Calculated properties

* clean Ge0.875Sn0.125(001)-(2×1) surface, pseudomorphically strained to Ge (−1.9% strain), reaction SiH3CH3(g) → SiH2CH3* + H* (dissociative adsorption) at the two atoms of one dimer (bare Ge and bare Ge), 2.56 nm² cell: transition-state theory on RPBE//r2SCAN+rVV10 (remark: r2SCAN+rVV10 missed its lab check on barriers; a lower path may exist; one random arrangement of the alloy) log10 of the rate of crossing the barrier in s⁻¹ (from the gas at 1 Torr, per free site, 300 °C) -6.2, log10 of the rate of crossing the barrier in s⁻¹ (from the gas at 1 Torr, per free site, 400 °C) -5.0, log10 of the rate of crossing the barrier in s⁻¹ (from the gas at 1 Torr, per free site, 500 °C) -4.0
* monoclinic HfO2(-111), initially bare, with O replaced by 2 Br at 3.1 per nm², recoil ejection of Hf from the surface, kick along the outward normal to the Hf atom, which has 5 Hf-O and 2 Hf-Br bonds to the surface and lies 2.43 Å below the highest atom, 1.31 nm² cell at 0 K, one trajectory after a recoil of 18.24 eV, the departing fragment being the kicked atoms with any ligands that hung on them, less any that have broken away: r2SCAN molecular dynamics (remark: may be off, as the trajectory didn't conserve energy well) magnetic moment within the departing fragment's atomic spheres (at 13.35 fs) 0.00 μB, magnetic moment within the departing fragment's atomic spheres (at 24.68 fs) 0.00 μB, magnetic moment within the departing fragment's atomic spheres (at 40.73 fs) 0.00 μB, magnetic moment within the departing fragment's atomic spheres (at 58.73 fs) 0.00 μB, magnetic moment within the departing fragment's atomic spheres (at 85.73 fs) 0.00 μB, magnetic moment within the departing fragment's atomic spheres (at 121.73 fs) 0.00 μB
* β-Si3N4(0001) surface terminated with 6.0 NH2 and 6.0 NH per nm², band of the antisymmetric Si-N stretch of N bonded to Hf and three Si (mixed with the Si-N stretch of NH bonded to Hf and Si; the lower in wavenumber of 2 such; one mode per cell) at the reacting site after the step N-Hf(NH2)(NMe2)2* + NH3 → N-Hf(NH2)2(NMe2)* + HNMe2 (earlier: Hf(NMe2)4 binds at N-H and loses NMe2 as HNMe2, then NH3 replaces the grafted group's NMe2 with NH2, releasing HNMe2), 1.5 nm² cell: r2SCAN+rVV10 (remark: not checked against measurements; the product may have lower forms) infrared intensity (per cell, field normal to the surface) 26 km/mol
* 5-coordinated surface site of ScF3 (100), reaction Sc* + 3 F* + Hdmae(g) → Sc vacancy + ScF2(dmae)(g) + HF(g) (dmae = 2-dimethylaminoethoxide) at a top Sc atom (originally bonded to 5 F), 1.62 nm² cell: r2SCAN+rVV10 (remark: this method missed its lab check on which materials etch; includes a rearrangement of the surface; the vacancy's form may be peculiar to r2SCAN+rVV10) overall reaction energy per atom removed 4.91 eV
* the aqueous cleavage of the Zr-O bond of Zr(OSiH3)2(OH)-OSiH3 (a cluster model of a silicate of Zr) by HF with H3O⁺, 3 further explicit waters, etchant at 1 mol/L, its parts already together, a path on which the metal first binds the new group: r2SCAN-D4/SMD//B3LYP-D4 (remark: this method missed its lab check; includes the metal's uptake of water; the metal may hold too few waters; forms with a further bridge, which can be much lower, were left out) Gibbs energy of the third transition state relative to the separated reactants (Zr-O breaks, 25 °C) -46.8 kJ/mol, Gibbs energy of the product complex relative to the separated reactants (25 °C) -60.3 kJ/mol
* Al2O3 on cation-terminated In0.5Ga0.5As(001), Al atom (bonded to 4 O at 1.75 to 1.80 Å; 2.0 Å from the defect's centre; 3.4 Å into the amorphous Al2O3 from the interface) at an O vacancy (charge +2; 1.7 Å into the amorphous Al2O3 from the interface) in a stack: r2SCAN ΔSCF on HSE06 geometries (remark: atoms' shifts narrowly missed their lab check; one small model of the interface; the alloy is an ordered stand-in; the frozen core made Al's shifts 12% off in test molecules) core-level Al 2p binding-energy shift (relative to the mean line inside the amorphous Al2O3 without the defect) 1.02 eV
* TiSi2 [Cmcm], Sc on Si's site, the lowest of the inequivalent sites: optB86b-vdW on r2SCAN geometries (remark: not checked against measurements) solution energy (against bulk Sc and bulk Si) 0.57 eV
* Cl on O's site in amorphous In-Ga-Zn oxide (In:Ga:Zn = 2:3:1), at an O site originally bonded to Ga at 1.94 Å, Ga at 2.06 Å, In at 2.23 Å, In at 2.37 Å: HSE06 (relaxed in HSE06) (remark: a learned potential made the glass; not checked against measurements; one site in one model) Fermi level, counted upwards from the conduction band minimum, at which the ion takes two electrons and parts into a neutral O vacancy and a distant ion (charge +1) 0.79 eV
* gaseous B(PH3), name: (phosphine)boron: binary-encounter-Bethe (BEB) theory on G0W0 levels//ωB97X-D3(BJ) (remark: not checked against measurements; a ground state's spin is unsure) electron-impact ionization rate coefficient (Maxwellian electrons, kT = 2 eV) 9.1e-16 m³/s, electron-impact ionization rate coefficient (Maxwellian electrons, kT = 3 eV) 4.6e-15 m³/s, electron-impact ionization rate coefficient (Maxwellian electrons, kT = 5 eV) 2e-14 m³/s, electron-impact ionization rate coefficient (Maxwellian electrons, kT = 10 eV) 7.5e-14 m³/s
* the reaction cyclo[C(CH2CH3)(SiH)CHCHCHCH]* → (EtCp)* + SiH* on Co/Si-terminated CoSi2(110): optB88-vdW//rev-vdW-DF2 (remark: the same calculation in rev-vdW-DF2 missed its lab check) activation barrier from the adsorbed reactant 0.74 eV
* Pd(111) (clean surface), C atom (bonded to 3 H and C) of intact adsorbed EtOH, coverage 0.95 per nm²: RPBE ΔSCF on r2SCAN+rVV10 geometries (remark: not checked against measurements) core-level C 1s binding-energy shift (relative to C bonded to 3 H and C in gaseous EtOH, after adding the adsorbate-free surface's work function) -1.34 eV
* Si0.5Ge0.5(100) with each Si–Ge dimer capped by OH at Si and H at Ge, alternating sides along the row, etch step (*GeH)(*Si)2Si(OH) + HBr(g) → (*GeH)(*Si)2SiBr + H2O(g) (HBr replacing OH), at the Si that starts bonded to O at 1.66, Si at 2.35, Si at 2.36 and Ge at 2.47 Å, whose 1.66 Å bond breaks, 1.22 nm² cell: r2SCAN+rVV10 (remark: one random arrangement of the alloy) length of the new Si-Br bond in the product 2.26 Å
* am-SiO2 with a surface OH concentration of 4.1 per nm², O atom (in ClOV; bonded to V; accepting an H bond from O) of the adsorbed product of the step O-H* + O-VOCl2* → (O)2VOCl* + HCl (earlier: VOCl3 binds at O-H and loses Cl as HCl), coverage 0.69 per nm²: r2SCAN ΔSCF on r2SCAN+rVV10 geometries (remark: its lab check passed, but had no case like this; one small patch, and a learned potential made the glass; the surface is metastable, as it has a lower form; the product may have lower forms) core-level O 1s binding energy (from the vacuum level of the adsorbate-free surface, calibrated to one measured line) 537.56 eV, core-level O 1s binding-energy shift (relative to the substrate's own line) -0.64 eV, initial-state part of the O 1s shift (relative to the substrate's own line) 0.75 eV, final-state (screening) part of the O 1s shift (relative to the substrate's own line) -1.39 eV
* amorphous In-Ga-Zn oxide (In:Ga:Zn = 10:1:1), O atom (bonded to 4 In; 3.07 Å from the defect) at an O vacancy holding one H (charge +1; as H on metal; the missing O was bonded to 3 In and 1 Ga; nearest metals Ga at 1.9 Å, In at 2.3 Å, In at 2.5 Å, In at 2.8 Å and In at 3.5 Å): HSE06 on r2SCAN geometries (remark: such values missed their lab check; a learned potential made the glass) quadrupole coupling C_Q of ¹⁷O 1.89 MHz
* bixbyite In2O3 [Ia-3], Er on In's site, on the 24d site with 6 O neighbours at a mean 2.19 Å: HSE06 (remark: a further charge may be stable) only stable charge 0.00 e
* aqueous conversion of [Fe(C2H3O2)3(H2O)3] (octahedral, sextet, ligand bound by 3 carboxyl O) to [Fe(C2H3O2)3(H2O)] (octahedral, sextet, ligand bound by 5 carboxyl O), balanced by liquid water; ligand, in any protonation state: acetate: PBE0-D3(BJ)/SMD//B3LYP-D4 with no outer waters (remark: not checked against measurements) standard Gibbs energy change at 25 °C 2.2 kJ/mol
* Bi at the Σ19 (116)[1-10] symmetric tilt grain boundary in bcc Mo, substituting on the most open Mo site, one solute atom per 0.61 nm²: r2SCAN (remark: this method missed its lab check) segregation energy from a substitutional site in bulk Mo (negative if bound) -2.05 eV
* MeOH adsorbate on a clean IrO2(110) surface, coverage 0.83 per nm², intact: r2SCAN+rVV10 (remark: the thin slab distorts) net Bader charge on the adsorbate 0.16 e, work function change on adsorption -0.55 eV
* Al on Si's site with added H near the interface of nitrided SiO2 on the polar faces of 4H-SiC, 0.5 Å into the 4H-SiC from interface 1, the Si face, (0001), of 4H-SiC against nitrided SiO2: r2SCAN (remark: one site in one model; not checked against measurements) binding energy (positive if bound) relative to a free H atom (charge -1 before and after) 2.05 eV, binding energy (positive if bound) relative to a free H atom (Fermi level at the CBM of 4H-SiC) 3.31 eV
* tungsten mononitride (WN) [Pm-3m, #221], Be_N, rich limits set by the pure elements or spontaneous vacancies, ignoring other compounds: optB86b-vdW on r2SCAN geometries (remark: not checked against measurements) solution energy (W-rich, Be from bulk Be) 0.93 eV, solution energy (N-rich, Be from bulk Be) 2.02 eV
* cubic yttrium(III) oxide [Ia-3, #206], Sb_Y, on the Y site with 6 O neighbours at a mean 2.28 Å, net spin 1 μB at charge +1 and 0 μB at charge 0: DD-r2SCAN + one-dimensional multiphonon theory with HSE06 coupling (remark: one charge is never the lowest (negative U); other routes probably dominate; such values missed their lab check badly, and real capture can be far faster) direct multiphonon capture cross-section at 300 K (electron capture at charge +1) 5e-20 cm²
* Al3Ir [P6_3/mmc, #194], free-standing [0001] nanowire (d = 0.45 nm), 8 atoms per repeat, as Al6Ir2, 300 K, current along the wire: PBEsol + non-self-consistent spin-orbit coupling on rescaled r2SCAN geometries (remark: not checked against measurements; partly reconstructed from the ideal cut; run without spin, though it may be magnetic) ballistic conductance 2.34 G₀, ballistic conductance per cross-sectional area 1.15 ×10¹⁵ S/m², ratio to the bulk's ballistic conductance per area 3.03, ratio to the bulk's conductivity (at the same constant relaxation time) 3.59
* aqueous HF + HCl etch step that breaks the Si-O bond of the SiO2 model cluster Si(OSiH3)(OH)2-OH, 3 further explicit waters, etchant at 1 mol/L, its parts already together, associative path: ωB97M-V/SMD//B3LYP-D4 (remark: this method missed its lab check) Gibbs energy of the reactant complex relative to the separated reactants (25 °C) 14.6 kJ/mol, Gibbs energy of the first transition state relative to the separated reactants (Si-F forms and 3 H transfers, 25 °C) 56.1 kJ/mol, Gibbs energy of the first intermediate relative to the separated reactants (adduct, 25 °C) 16.8 kJ/mol, Gibbs energy of the second intermediate relative to the separated reactants (adduct, 25 °C) 15.1 kJ/mol, Gibbs energy of the second transition state relative to the separated reactants (Si-O breaks, 25 °C) 18.8 kJ/mol, Gibbs energy of the product complex relative to the separated reactants (25 °C) -11.9 kJ/mol
* H-passivated Ge(001)-(2×1), reaction Cl(g) + H* → HCl(g) (abstraction by a radical) at a surface Sn atom next to Ge, 2.56 nm² cell: r2SCAN+rVV10 (remark: not checked against measurements) reaction energy (from the separated reactants to the separated products) -1.77 eV, reaction energy (from the separated reactants to the adsorbed products, before desorption) -1.97 eV, desorption energy of the gaseous product 0.20 eV
* TiN(111), with a full layer of NH in the places of the next N, F atom (bonded to Ti of the surface; one of 2 alike) of reacted ClF3 (split into ClF2 (on Ti) and F (on Ti)), coverage 1.08 per nm²: PBEsol ΔSCF on r2SCAN+rVV10 geometries (remark: not checked against measurements; an idealized termination; other products may be lower) core-level F 1s binding-energy shift (relative to F bonded to Cl in gaseous ClF3, a mean over 3 such atoms, after adding the adsorbate-free surface's work function) -6.51 eV
* amorphous In-Ga-Zn oxide (In:Ga:Zn = 3:1:1), O atom (bonded to 2 In, 1 Ga and 1 Zn; 2.76 Å from the defect) at interstitial H (charge -1; as H on metal; nearest metals Zn at 1.7 Å, In at 1.8 Å, Zn at 2.8 Å, Ga at 3.1 Å and In at 3.2 Å): HSE06 on r2SCAN geometries (remark: such values missed their lab check; a learned potential made the glass; usually not the lowest form at this charge) quadrupole coupling C_Q of ¹⁷O 2.62 MHz
* bare (0001) surface of α-Al2O3, Br atom (bonded to Ti) of intact adsorbed TiBr4, coverage 0.73 per nm²: HSE06 ΔSCF on r2SCAN+rVV10 geometries (remark: its lab check passed, but had no case like this; partly dissociated, with a bond stretched by over 18%) core-level Br 3d5/2 binding energy (from the vacuum level of the adsorbate-free surface, calibrated to one measured line) 73.67 eV
* elemental tantalum (Ta) [Im-3m, #229], random distribution of Ru on the Ta sublattice, 3.0 per 100 lattice sites: LDA on PBEsol geometries density of states at the Fermi level 1.1 states/(eV atom)
* V_O near the a-HfO2/1L-WS2 interface, 5.1 Å into the amorphous HfO2 from interface 2, at a site bonded to 3 Hf, Fermi level at the VBM of monolayer WS2, against O2 molecules: r2SCAN+rVV10 (remark: one site in one model; not checked against measurements) formation energy (charge +1) 4.97 eV, formation energy (charge 0) 7.05 eV
* MnCl2(10-14) slab, reaction Mn* + 2 Cl* + CH3COOH(g) → Mn vacancy + MnCl(CH3COO)(g) + HCl(g) at a top Mn atom (originally bonded to 5 Cl), 1.58 nm² cell: RPBE//r2SCAN+rVV10 (remark: r2SCAN+rVV10 missed its lab check on which materials etch) overall reaction energy per atom removed 1.37 eV
* NH(ads) → H(ads) + N(ads) on Rh(211) at 9.4 nm⁻² NH precoverage, 1.07 nm² cell: harmonic transition-state theory on RPBE//rev-vdW-DF2 (remark: the layer rearranges into a higher form than its reference, and a lower one may exist) log10 of the backward rate constant in s⁻¹ (300 °C, per site at unit coverages) 7.9
* hydrogen-passivated Si(100)-2×1 surface with a single H on every dimer atom, C atom (in C5H12CuNO; bonded to 3 H and N; one of 2 alike) of the adsorbed product of the step Si-H* + Cu(dmap)2 → Si-Cu(dmap)* + Hdmap (dmap = 1-dimethylamino-2-propoxo), coverage 0.85 per nm²: r2SCAN ΔSCF on r2SCAN+rVV10 geometries (remark: its lab check passed, but had no case like this; the product may have lower forms) core-level C 1s binding energy (from the vacuum level of the adsorbate-free surface, calibrated to one measured line) 290.64 eV